Simulation summary

Calculations on tetragonal BaCuFTe (No. 129) with r2SCAN with spin–orbit coupling (remark: The undoped crystal's own electrons and holes change the coefficient by 10 μV/K or more up to 10¹⁸ per cm³ at 900 K, and the second set's often at heavier doping and lower temperature too. Those values hang on the gap, and on giving electrons and holes the same relaxation time. r2SCAN usually makes a gap too narrow. HSE06 gives these bands a gap of 1.72 eV) yield a carrier concentration n = p in the undoped material at 600 K of 1.4e+15 cm⁻³ and a carrier concentration n = p in the undoped material at 900 K of 8.6e+16 cm⁻³.

With HSE06 with spin–orbit coupling, we obtain for beta-SeSn (No. 63) a carrier concentration n = p in the undoped material at 300 K of 7.3e+14 cm⁻³, a carrier concentration n = p in the undoped material at 600 K of 1.9e+17 cm⁻³ and a carrier concentration n = p in the undoped material at 900 K of 1.8e+18 cm⁻³.

Calculations on rhombohedral Bi2CaTe4 (No. 166) with HSE06 with spin–orbit coupling yield a carrier concentration n = p in the undoped material at 300 K of 9.4e+16 cm⁻³, a carrier concentration n = p in the undoped material at 600 K of 2e+18 cm⁻³ and a carrier concentration n = p in the undoped material at 900 K of 8.5e+18 cm⁻³.

With r2SCAN with spin–orbit coupling, we obtain for hexagonal AgBiYb (No. 186) (remark: The undoped crystal's own electrons and holes change the coefficient by 10 μV/K or more up to 10²¹ per cm³ at 300 K, up to 10²¹ at 600 K and up to 10²¹ at 900 K, and the second set's often at heavier doping and lower temperature too. Those values, of which some even have their sign reversed, hang on the overlap, and on giving electrons and holes the same relaxation time. r2SCAN can close a real gap) a carrier concentration n = p in the undoped material at 300 K of 6.9e+20 cm⁻³, a carrier concentration n = p in the undoped material at 600 K of 1.3e+21 cm⁻³ and a carrier concentration n = p in the undoped material at 900 K of 2e+21 cm⁻³.

Calculations on orthorhombic Al4CoLa (No. 51) with r2SCAN with spin–orbit coupling (remark: The undoped crystal's own electrons and holes change the coefficient by 10 μV/K or more up to 10²⁰ per cm³ at 300 K, up to 10²¹ at 600 K and up to 10²¹ at 900 K, and the second set's often at heavier doping and lower temperature too. Those values, of which some even have their sign reversed, hang on the overlap, and on giving electrons and holes the same relaxation time. HSE06 gives these bands no gap) yield a carrier concentration n = p in the undoped material at 300 K of 5.6e+20 cm⁻³, a carrier concentration n = p in the undoped material at 600 K of 6.8e+20 cm⁻³ and a carrier concentration n = p in the undoped material at 900 K of 8.4e+20 cm⁻³.

With r2SCAN with spin–orbit coupling, we obtain for tetragonal AlGaSb2 (No. 115) (remark: The undoped crystal's own electrons and holes change the coefficient by 10 μV/K or more up to 10¹⁸ per cm³ at 600 K and up to 10¹⁹ at 900 K, and the second set's often at heavier doping and lower temperature too. Those values hang on the gap, and on giving electrons and holes the same relaxation time. r2SCAN usually makes a gap too narrow. HSE06 gives these bands a gap of 0.86 eV) a carrier concentration n = p in the undoped material at 300 K of 1e+14 cm⁻³, a carrier concentration n = p in the undoped material at 600 K of 7.1e+16 cm⁻³ and a carrier concentration n = p in the undoped material at 900 K of 9.2e+17 cm⁻³.

With HSE06 with spin–orbit coupling, we obtain for orthorhombic GePdS (No. 29) a carrier concentration n = p in the undoped material at 300 K of 1.6e+15 cm⁻³, a carrier concentration n = p in the undoped material at 600 K of 4.7e+17 cm⁻³ and a carrier concentration n = p in the undoped material at 900 K of 4.8e+18 cm⁻³.

With HSE06 with spin–orbit coupling, we obtain for monoclinic In6Se7 (No. 11) a carrier concentration n = p in the undoped material at 300 K of 1.3e+16 cm⁻³, a carrier concentration n = p in the undoped material at 600 K of 8.4e+17 cm⁻³ and a carrier concentration n = p in the undoped material at 900 K of 5.1e+18 cm⁻³.

Calculations on tetragonal CdCu2GeTe4 (No. 121) with HSE06 with spin–orbit coupling yield a carrier concentration n = p in the undoped material at 300 K of 6.2e+14 cm⁻³, a carrier concentration n = p in the undoped material at 600 K of 2.2e+17 cm⁻³ and a carrier concentration n = p in the undoped material at 900 K of 2.2e+18 cm⁻³.

Calculations on cubic As4Se8Si (No. 216) with HSE06 with spin–orbit coupling yield a carrier concentration n = p in the undoped material at 600 K of 5.4e+15 cm⁻³ and a carrier concentration n = p in the undoped material at 900 K of 2.6e+17 cm⁻³.

With HSE06 with spin–orbit coupling, we obtain for monoclinic Ba2Mg3Si4 (No. 12) a carrier concentration n = p in the undoped material at 300 K of 1.6e+20 cm⁻³, a carrier concentration n = p in the undoped material at 600 K of 2.5e+20 cm⁻³ and a carrier concentration n = p in the undoped material at 900 K of 3.7e+20 cm⁻³.

Calculations on orthorhombic GeN5NbY2 (No. 36) with r2SCAN with spin–orbit coupling (remark: The undoped crystal's own electrons and holes change the coefficient by 10 μV/K or more up to 10¹⁸ per cm³ at 600 K and up to 10¹⁹ at 900 K, and the second set's often at heavier doping and lower temperature too. Those values, of which some even have their sign reversed, hang on the gap, and on giving electrons and holes the same relaxation time. r2SCAN usually makes a gap too narrow. HSE06 gives these bands a gap of 1.09 eV) yield a carrier concentration n = p in the undoped material at 300 K of 1.6e+14 cm⁻³, a carrier concentration n = p in the undoped material at 600 K of 1.7e+17 cm⁻³ and a carrier concentration n = p in the undoped material at 900 K of 2.5e+18 cm⁻³.

With HSE06 with spin–orbit coupling, we obtain for rock-salt LaSb (No. 225) a carrier concentration n = p in the undoped material at 300 K of 1.7e+20 cm⁻³, a carrier concentration n = p in the undoped material at 600 K of 1.9e+20 cm⁻³ and a carrier concentration n = p in the undoped material at 900 K of 2.1e+20 cm⁻³.

With HSE06 with spin–orbit coupling, we obtain for chalcopyrite MgSnAs2 (I-42d) a carrier concentration n = p in the undoped material at 900 K of 6.9e+15 cm⁻³.

With HSE06 with spin–orbit coupling, we obtain for rhombohedral As4CdIn4S (No. 160) a carrier concentration n = p in the undoped material at 300 K of 7.5e+14 cm⁻³, a carrier concentration n = p in the undoped material at 600 K of 1e+17 cm⁻³ and a carrier concentration n = p in the undoped material at 900 K of 7.4e+17 cm⁻³.

With r2SCAN with spin–orbit coupling, we obtain for orthorhombic Ag2SeSiTe2 (No. 36) (remark: The undoped crystal's own electrons and holes change the coefficient by 10 μV/K or more up to 10¹⁸ per cm³ at 600 K and up to 10¹⁹ at 900 K, and the second set's often at heavier doping and lower temperature too. Those values hang on the gap, and on giving electrons and holes the same relaxation time. r2SCAN usually makes a gap too narrow. HSE06 gives these bands a gap of 1.03 eV) a carrier concentration n = p in the undoped material at 600 K of 5.6e+16 cm⁻³ and a carrier concentration n = p in the undoped material at 900 K of 1.3e+18 cm⁻³.

With HSE06 with spin–orbit coupling, we obtain for luzonite-type As4GaIn3 (No. 215) a carrier concentration n = p in the undoped material at 300 K of 1.5e+14 cm⁻³, a carrier concentration n = p in the undoped material at 600 K of 4.9e+16 cm⁻³ and a carrier concentration n = p in the undoped material at 900 K of 4.6e+17 cm⁻³.

Calculations on orthorhombic AgSe3SrY (No. 63) with r2SCAN with spin–orbit coupling yield a carrier concentration n = p in the undoped material at 900 K of 2.8e+15 cm⁻³.

With r2SCAN with spin–orbit coupling, we obtain for cubic CLuRh3 (No. 221) (remark: The undoped crystal's own electrons and holes change the coefficient by 10 μV/K or more up to 10²⁰ per cm³ at 300 K, up to 10²¹ at 600 K and up to 10²¹ at 900 K, and the second set's often at heavier doping and lower temperature too. Those values, of which some even have their sign reversed, hang on the overlap, and on giving electrons and holes the same relaxation time. r2SCAN can close a real gap. HSE06 gives these bands no gap) a carrier concentration n = p in the undoped material at 300 K of 3.3e+20 cm⁻³, a carrier concentration n = p in the undoped material at 600 K of 4.1e+20 cm⁻³ and a carrier concentration n = p in the undoped material at 900 K of 6e+20 cm⁻³.

With HSE06 with spin–orbit coupling, we obtain for wurtzite InSb a carrier concentration n = p in the undoped material at 300 K of 3.4e+16 cm⁻³, a carrier concentration n = p in the undoped material at 600 K of 4.4e+17 cm⁻³ and a carrier concentration n = p in the undoped material at 900 K of 1.6e+18 cm⁻³.

Calculations on orthorhombic AsBeGeP (No. 24) with r2SCAN with spin–orbit coupling (remark: The undoped crystal's own electrons and holes change the coefficient by 10 μV/K or more up to 10¹⁸ per cm³ at 900 K, and the second set's often at heavier doping and lower temperature too. Those values hang on the gap, and on giving electrons and holes the same relaxation time. r2SCAN usually makes a gap too narrow. HSE06 gives these bands a gap of 1.32 eV) yield a carrier concentration n = p in the undoped material at 600 K of 4.9e+15 cm⁻³ and a carrier concentration n = p in the undoped material at 900 K of 2.1e+17 cm⁻³.

With HSE, we obtain for NaCl-type PPr a carrier concentration n = p in the undoped material at 300 K of 1.6e+20 cm⁻³, a carrier concentration n = p in the undoped material at 600 K of 1.7e+20 cm⁻³ and a carrier concentration n = p in the undoped material at 900 K of 2e+20 cm⁻³.

With r2SCAN with spin–orbit coupling, we obtain for Y3AlC (Pm-3m) (remark: The undoped crystal's own electrons and holes change the coefficient by 10 μV/K or more up to 10²⁰ per cm³ at 300 K, up to 10²¹ at 600 K and up to 10²¹ at 900 K, and the second set's often at heavier doping and lower temperature too. Those values, of which some even have their sign reversed, hang on the overlap, and on giving electrons and holes the same relaxation time. r2SCAN can close a real gap. HSE06 gives these bands no gap) a carrier concentration n = p in the undoped material at 300 K of 9.4e+19 cm⁻³, a carrier concentration n = p in the undoped material at 600 K of 1.7e+20 cm⁻³ and a carrier concentration n = p in the undoped material at 900 K of 2.9e+20 cm⁻³.

Calculations on cubic CHoRh3 (No. 221) with r2SCAN with spin–orbit coupling (remark: The undoped crystal's own electrons and holes change the coefficient by 10 μV/K or more up to 10²⁰ per cm³ at 300 K, up to 10²¹ at 600 K and up to 10²¹ at 900 K, and the second set's often at heavier doping and lower temperature too. Those values, of which some even have their sign reversed, hang on the overlap, and on giving electrons and holes the same relaxation time. r2SCAN can close a real gap. In the DFT code and without spin-orbit coupling, HSE06 gives these bands no gap) yield a carrier concentration n = p in the undoped material at 300 K of 6.1e+20 cm⁻³, a carrier concentration n = p in the undoped material at 600 K of 6.5e+20 cm⁻³ and a carrier concentration n = p in the undoped material at 900 K of 8e+20 cm⁻³.